crystal, space group, case, theory, result
cementite-type Cr3C (001), -, film 11.2 angstroms in thickness, GGA-PBEsol, average DOS within approximately ±0.2 eV of the Fermi level 0.847 states/eV per atom
PdNdSb2, P4/nmm, -, MS-PBEl, average DOS within approximately ±0.4 eV of the Fermi level 1.180 states/eV per atom; spin polarisation near the Fermi level 49.54 %; largest local spin magnetic moment μ_spin 2.817 Bohr magnetons